Calculated properties

At the r²SCAN-D4/SMD//B3LYP-D4 level, H2PO4⁻ attack in water that opens the Si(OH)2O(SiH2O) ring (a cluster mimicking strained SiO2) at the Si–O bond of Si(OH)2-O (3 further explicit waters, etchant at 1 mol/L, associative path) (remark: this method missed its lab check) shows a Gibbs energy barrier at 25 °C (largest rise from the reactants or any minimum reached first) of 9.4 kJ/mol and a log10 of the Eyring rate per bond in s⁻¹ (25 °C, 1 mol/L of etchant) of 11.1. According to r²SCAN-D4/SMD//B3LYP-D4, the aqueous cleavage of the Si-N bond of Si(CH3)3-NHSiH3 (a cluster model of SiCN) by F⁻ with NH4⁺ (3 further explicit waters, etchant at 1 mol/L, its parts already together, associative path) (remark: this method missed its lab check; ωB97M-V's Si-N barriers are far below those from measured etch rates) has a Gibbs energy barrier at 25 °C (largest rise from the reactants or any minimum reached first) of 74.5 kJ/mol and a log10 of the Eyring rate per bond in s⁻¹ (25 °C, 1 mol/L of preassociated etchant) of -0.3. At the ωB97M-V/SMD//B3LYP-D4 level, Si–O bond rupture on acid hydrolysis of Si(OH)3-OH with H3O⁺ in aqueous medium (no further explicit waters, etchant at 1 mol/L, associative path) (remark: this method missed its lab check; with so few waters the barrier may be far off) shows a Gibbs energy barrier at 25 °C (largest rise from the reactants or any minimum reached first) of 46.2 kJ/mol, a log10 of the Eyring rate per bond in s⁻¹ (25 °C, 1 mol/L of etchant) of 4.7 and a log10 of the second-order Eyring rate constant per bond in L mol⁻¹ s⁻¹ (25 °C, dilute limit) of 4.9. According to ωB97M-V/C-PCM//B3LYP-D4, the reaction of H2O2 with YF2(H2O)–OY(OH)2(H2O) (model compound for Y2O3) in water that cleaves the Y–O linkage but not the reagent's O–O bond (3 further explicit waters, etchant at 1 mol/L, a second alternative to the lowest path found, a path on which the metal first binds the new group) (remark: this method missed its lab check; the metal has fewer neighbors than in many solids, so may react far more easily than its film; the metal may hold too few waters; ωB97M-V's barriers on metals are below measured ones; forms with a further bridge, which can be much lower, were left out) has a Gibbs energy barrier at 25 °C (largest rise from the reactants or any minimum reached first) of 87.3 kJ/mol. According to ωB97M-V/C-PCM//B3LYP-D4, the aqueous cleavage of the Si-O bond of Si(OH)2-O in the ring Si(OH)2O(SiH2O)3 (a cluster model of SiO2) by water (helped by NH3) (3 further explicit waters, etchant at 1 mol/L, associative path) (remark: this method missed its lab check) has a Gibbs energy barrier at 25 °C (largest rise from the reactants or any minimum reached first) of 68.4 kJ/mol and a log10 of the Eyring rate per bond in s⁻¹ (25 °C, 1 mol/L of etchant) of 0.8. At the r²SCAN-D4/SMD//B3LYP-D4 level, the In(OH)2(H2O)-OSi(OH)3 + HF2⁻ reaction in water (In–O bond breaking, In silicate cluster model) (3 further explicit waters, etchant at 1 mol/L, a path on which the metal first binds the new group) (remark: this method missed its lab check; the metal has fewer neighbors than in many solids, so may react far more easily than its film; the metal may hold too few waters; ωB97M-V's barriers on metals are below measured ones; forms with a further bridge, which can be much lower, were left out) shows a Gibbs energy barrier at 25 °C (largest rise from the reactants or any minimum reached first) of 32.4 kJ/mol and a log10 of the Eyring rate per bond in s⁻¹ (25 °C, 1 mol/L of etchant) of 7.1. According to ωB97M-V/SMD//B3LYP-D4, the Zr–O cleavage reaction Zr(OSiH3)2(OH)–OSiH3 + HF + H3O⁺ in water (zirconium silicate cluster model) (3 further explicit waters, etchant at 1 mol/L, its parts already together, a path on which the metal first binds the new group) (remark: this method missed its lab check; the metal has fewer neighbors than in many solids, so may react far more easily than its film; the metal may hold too few waters; ωB97M-V's barriers on metals are below measured ones; forms with a further bridge, which can be much lower, were left out) has a Gibbs energy barrier at 25 °C (largest rise from the reactants or any minimum reached first) of 28.8 kJ/mol and a log10 of the Eyring rate per bond in s⁻¹ (25 °C, 1 mol/L of preassociated etchant) of 7.7. At the r²SCAN-D4/SMD//B3LYP-D4 level, the aqueous cleavage of the Ge-Si bond of Ge(OH)3-SiH3 (a cluster model of SiGe) by acid hydrolysis with H3O⁺ (3 further explicit waters, etchant at 1 mol/L, an alternative to the lowest path found, direct path with no adduct) (remark: this method missed its lab check; probably too high, as the hydronium must stay beside the bond; ωB97M-V's barriers for Ge and SiGe are far above those from measured etch rates) shows a Gibbs energy barrier at 25 °C (largest rise from the reactants or any minimum reached first) of 208.4 kJ/mol.